Crystal  Space group  Functional  Result
Sc5Sb4Se  I4/m  PET-OMAD-S (machine-learned potential)  lowest optical phonon at the zone centre (negative if imaginary) 59.85 cm⁻¹
sodium mercury tin selenide Na₂HgSnSe₄  I-42m, tetragonal  DFT (PBEsol)  lowest optical phonon at the zone centre (negative if imaginary) 32.77 cm⁻¹; mean electronic relative permittivity 8.471; long-wavelength refractive index (mean over directions) 2.910
Fe6IrAl  R-3m  PET-OMat-S (machine-learned potential)  lowest optical phonon at the zone centre (negative if imaginary) 115.7 cm⁻¹
Cu2InGaO4  P-6m2  r2SCAN+D3(BJ)-ATM  lowest optical phonon at the zone centre (negative if imaginary) 26.63 cm⁻¹; mean electronic relative permittivity 5.231; long-wavelength refractive index (mean over directions) 2.287